wurtzite BeO, boron dopant on a beryllium site, q = +1 / DFT (r2SCAN) (remark: such values missed their lab check, which had only other elements) / initial-state Be 1s core-level shift (CLS) in binding energy vs. pristine bulk, mean over 11 atoms 2.7 Å from the defect centre: 0.80 eV